Simulation summary

HCHO* → HCO* + H* on Mo(110) precovered with 6.2 I/nm², 1.12 nm² cell by rev-vdW-DF2 (remark: this method missed its lab check on clean surfaces' barriers; any barrier to entering the layer is left out) → energy of the transition state relative to the gas-phase reactant -1.05 eV
reaction Ru(CH2CHCHCH2)(PhEt)* → Ru(CH2CHCHCH2)* + PhEt* on Ru(0001) precovered with 7.5 NH per nm², 1.59 nm² cell, PhEt: ethylbenzene by RPBE//rev-vdW-DF2 (remark: the layer has a lower arrangement that the search missed; the saddle has no imaginary mode on a rigid slab; the top lies below the separated reactants or products) → energy of the transition state relative to the gas-phase reactant 1.91 eV, energy of the transition state less that on the clean surface, both relative to the gas 2.23 eV